Computed values

According to rev-vdW-DF2, the reaction Ti(N(CH3)2)4* + H* → Ti(N(CH3)2)3* + HN(CH3)2* on Al-terminated γ-TiAl(110) (remark: this method puts whole depositions too far uphill) has a ΔE_r (each adsorbed species calculated separately) of -0.90 eV.

According to optB88-vdW//rev-vdW-DF2, the reaction AlO* → Al* + O* on Ru(0001) (remark: this method puts whole depositions too far uphill) has a ΔE_r (each adsorbed species calculated separately) of -0.13 eV.

According to rev-vdW-DF2//r2SCAN+rVV10, the reaction Ru(tmm)(CO)3 → Ru(tmm)(CO)2* + CO (Ru(tmm)(CO)3 = tricarbonyl(trimethylenemethane)ruthenium) at a full inhibitor layer of (dimethylamino)trimethylsilane (bound by SiMe3(NMe2) + H* → SiC3H9* + C2H7N; 2.0 per nm²) on beta-Si₃N₄ (0001) with 6.0 OH and 6.0 NH groups per nm² (1.50 nm² surface unit cell) (remark: not checked against measurements; the slab has a lower form) has an adsorbed-product state energy with respect to the isolated reactants of 2.34 eV and a ΔE_r for non-interacting reactants going to non-interacting products of 2.35 eV.

At the RPBE//rev-vdW-DF2 level, Mo(HF)(NH)F₂_ads → Mo(NH)F₂_ads + HF_ads on Mo₂N(001) (β phase, Mo/N surface termination) (remark: this method puts whole depositions too far uphill) shows a ΔE_r (each adsorbed species calculated separately) of -0.51 eV.

At the r2SCAN+rVV10//rev-vdW-DF2 level, the bond scission of adsorbed SiIN(CH₃)₂ that gives N(CH₃)₂* and SiI* on the Si-terminated (101̄2) surface of NbSi₂ (remark: not checked against measurements; a pose with a barely broken bond is lower) shows a ΔE_r (each adsorbed species calculated separately) of -0.43 eV.

At the HSE06-D3(BJ)//r2SCAN+rVV10 level, the ligand transfer O* + SF4 → O-SF3* + F*, which hands F to a top Cu atom (originally bonded to 1 O) on unpassivated Cu₂O(111) surface (surface unit cell of 1.24 nm²) (remark: not checked against measurements; its electronic state is in doubt; other bonds change too) shows a ΔE_rxn (separated reactants → product) of -1.80 eV.

According to RPBE//rev-vdW-DF2, the reaction Cu(dmap)2* + O* → Cu(CH3N(CH3)CH2C(CH3)O)(dmap)* + OH* on Cu(111) (dmap: 1-dimethylamino-2-propoxide) (remark: this method puts whole depositions too far uphill) has a ΔE_r (each adsorbed species calculated separately) of -0.64 eV.

According to RPBE//rev-vdW-DF2, NH₃(a) + Br(a) → NH₂(a) + HBr(a) on Al₃Ta(110) (Al-terminated) (remark: not checked against measurements) has a ΔE_r (each adsorbed species calculated separately) of 1.12 eV.

According to r2SCAN+rVV10, the reaction SiH3Cl(g) → SiH2Cl* + H* (dissociative adsorption) at neighbouring atoms of two dimers in one row (bare Ge and bare Ge) on adsorbate-free Si(001)-(2×1) (surface cell area 2.36 nm²) (remark: not checked against measurements; a state with two lone dangling bonds may have a lower, spin-polarized form) has a reaction energy ΔE, separated reactants → product of -1.55 eV.

At the rev-vdW-DF2 level, the reaction CH₃CH(CH₃)NC(CH₃)(O)NCH(CH₃)CH₃* + O* → CH₃CH(CH₃)NC(CH₃)(O)NC(CH₃)CH₃* + OH* on the Co(0001) surface (remark: not checked against measurements) shows a ΔE_r (each adsorbed species calculated separately) of 0.05 eV.

According to RPBE//rev-vdW-DF2, the reaction cyclo[CH(Si)CHCHCHCH]* → (Cp)* + Si* on Si/Ti-terminated C54-TiSi2(131) (axes a < b < c) (remark: not checked against measurements) has a ΔE_r (each adsorbed species calculated separately) of -0.96 eV.

At the optB88-vdW//rev-vdW-DF2 level, the surface reaction IrF(ads) + H(ads) → Ir(ads) + HF(ads) on Ir(211) (remark: this method puts whole depositions too far uphill) shows a ΔE_r (each adsorbed species calculated separately) of 1.23 eV.